First-principles data

single Cu adatom at a B-type step on Cu(111) with Ag in every other edge site by r2SCAN+rVV10 (remark: this method missed its lab check on metal adatoms; the added element's arrangement is assumed; one such structure, met by chance) -> adsorption energy from the free atom, once it has entered or rearranged the surface -4.125 eV
isolated Mo adatom on Mo(110) with in-surface Bi at a concentration of 1/4 ML by r2SCAN+rVV10 (remark: this method missed its lab check on metal adatoms; the added element's arrangement is assumed; one such structure, met by chance) -> adsorption energy from the free atom, once it has entered or rearranged the surface -6.815 eV
a single Mo adatom on one layer of pseudomorphic Ru on Ta(110) by PBEsol (remark: the same calculation in r2SCAN+rVV10 missed its lab check on metal adatoms; the clean slab's structure differs between functionals; the added element's arrangement is assumed; one such structure, met by chance) -> adsorption energy from the free atom, once it has entered or rearranged the surface -6.555 eV
single copper adatom on Co(0001) whose surface layer is a quarter Bi by RPBE (remark: the same calculation in r2SCAN+rVV10 missed its lab check on metal adatoms; the added element's arrangement is assumed; one such structure, met by chance) -> adsorption energy from the free atom, once it has entered or rearranged the surface -2.870 eV
individual copper atom adsorbed on Si(111) whose outermost atoms are each terminated by one fluorine atom by r2SCAN+rVV10 (remark: this method missed its lab check on metal adatoms; may depend on the cell and k-mesh; an idealized termination; one such structure, met by chance) -> adsorption energy from the free atom, once it has entered or rearranged the surface -2.231 eV
a single W adatom on Ru(0001) with a quarter monolayer of C by r2SCAN+rVV10 (remark: this method missed its lab check on metal adatoms; the added element's arrangement is assumed; one such structure, met by chance) -> adsorption energy from the free atom, once it has entered or rearranged the surface -7.994 eV
single Ir adatom at a B-type step on Ir(111) with Al in every other edge site by r2SCAN+rVV10 (remark: this method missed its lab check on metal adatoms; the program warned about an electronic state; the added element's arrangement is assumed; one such structure, met by chance) -> adsorption energy from the free atom, once it has entered or rearranged the surface -7.187 eV
a single Al adatom at an A step (with a square microfacet), with Si in every second site of its edge, of Al(111) by r2SCAN+rVV10 (remark: this method missed its lab check on metal adatoms; the added element's arrangement is assumed; one such structure, met by chance) -> adsorption energy from the free atom, once it has entered or rearranged the surface -3.842 eV
a single Rh adatom at a B step (with a triangular microfacet), with Sb in every second site of its edge, of Rh(111) by PBEsol (remark: the same calculation in r2SCAN+rVV10 missed its lab check on metal adatoms; the added element's arrangement is assumed; one such structure, met by chance) -> adsorption energy from the free atom, once it has entered or rearranged the surface -6.574 eV
a single W adatom at a B step (with a triangular microfacet) of Pt(111) by PBEsol (remark: the same calculation in r2SCAN+rVV10 missed its lab check on metal adatoms; one such structure, met by chance) -> adsorption energy from the free atom, once it has entered or rearranged the surface -9.299 eV